Computed values

formula; space group; system; theory; result
rhombohedral In₃Te₄; R3̄m; point defect Pb_In (site 1 of 2), 1 out of 12; HSE06+D3(BJ); density of states N(E) averaged over approximately EF ± 0.4 eV 0.182 states/eV per atom
rhombohedral HfPtGa₆; R3̄m; -; DFT-LDA; density of states N(E) averaged over approximately EF ± 0.4 eV 0.309 states/eV per atom
monoclinic La₂Lu₂Te₂SeS; P2/m; -; HSEsol; "density of states N(E) averaged over approximately EF ± 0.4 eV 0.330 states/eV per atom; energy relative to the composition-weighted average of La₄Te₂SeS and Lu₄Te₂SeS in their P2/m forms 65.87 meV per atom"
Sc5SbTe5; P-1; -; DFT (r2SCAN); density of states N(E) averaged over approximately EF ± 0.4 eV 0.430 states/eV per atom
orthorhombic FePtPd₂Ni₄; Pmmm; neutral point defect Fe_Pt, supercell size: 32 atoms; DFT (r2SCAN); "density of states N(E) averaged over approximately EF ± 0.4 eV 0.843 states/eV per atom; spin polarization around the Fermi energy -63.56 %; net spin magnetic moment per cell 31.87 μB; highest spin moment of any atom 3.296 μB"
rhombohedral SrCaNiZn; R3m; neutral point defect Ca_Zn, supercell size: 28 atoms; DFT (r2SCAN); density of states N(E) averaged over approximately EF ± 0.4 eV 0.654 states/eV per atom
orthorhombic Ti₄CN₃; Cmmm; point defect F_N (site 1 of 2), doped with 16.7% fluorine; DFT (PBEsol); density of states N(E) averaged over approximately EF ± 0.4 eV 0.356 states/eV per atom
tetragonal Ba₅CaMg₄; P4/mmm; point defect Al_Mg (site 2 of 2), 1 out of 16; DFT (r2SCAN); density of states N(E) averaged over approximately EF ± 0.4 eV 0.997 states/eV per atom
MgHf2Zr; P4mm; Zn substituting for Mg, 1 in 9; TM; density of states N(E) averaged over approximately EF ± 0.4 eV 0.936 states/eV per atom
Gd4RhIn; F-43m; Ga substituting for In, 1 in 4; DFT (r2SCAN); "density of states N(E) averaged over approximately EF ± 0.4 eV 0.858 states/eV per atom; spin polarization around the Fermi energy 12.09 %; net spin magnetic moment per cell 120.9 μB; highest spin moment of any atom 7.517 μB"
famatinite Cu₃SbS₄; I4̄2m; point defect I_S, 1 out of 16; DFT (PBEsol); density of states N(E) averaged over approximately EF ± 0.4 eV 0.376 states/eV per atom
monoclinic Sc₅BiTe₄; C2/m; -; r²SCAN+SOC; density of states N(E) averaged over approximately EF ± 0.4 eV 0.727 states/eV per atom
MnTi3C2As2; P3m1; N substituting for C (next to 3 Mn and 3 Ti), 1 in 8; DFT (PBEsol); "density of states N(E) averaged over approximately EF ± 0.4 eV 0.436 states/eV per atom; spin polarization around the Fermi energy 2.35 %; net spin magnetic moment per cell 5.964 μB; highest spin moment of any atom 1.660 μB"
ScZrS; P4/nmm; neutral Sc-on-S antisite, 24-atom cell; r²SCAN+SOC; density of states N(E) averaged over approximately EF ± 0.4 eV 0.757 states/eV per atom
tetragonal Sr₂Cu₄AsSb₃; P4̄m2; -; v2-sregTM; density of states N(E) averaged over approximately EF ± 0.4 eV 0.304 states/eV per atom
delta-Al3Ni2; P-3m1; Pt substituting for Al (6-fold site), 1 in 18; BEEF-vdW; density of states N(E) averaged over approximately EF ± 0.4 eV 0.396 states/eV per atom